{"compound": "amorphous HfO2 with 6.7 OH per nm²", "system": "reaction O-H* + Hf(NO3)4 → O-Hf(NO3)3* + HNO3, 1.19 nm² cell", "method": "r2SCAN+rVV10", "remark": "one patch of a glass that a learned potential made", "Hf–O bond length of the newly formed bond in the product [Å]": 2.05}
{"compound": "amorphous In-Ga-Zn oxide (In:Ga:Zn = 5:1:3)", "system": "In atom (neighbours O at 2.10, 2.11, 2.12, 2.12 and 2.17 Å; nearest metal In at 3.03 Å), defect-free, quenched sample 2", "method": "HSE06 ΔSCF on r2SCAN geometries", "remark": "not checked against measurements; a learned potential made the glass", "XPS chemical shift ΔEb of the In 3d level relative to its mean in the defect-free film [eV]": -0.05}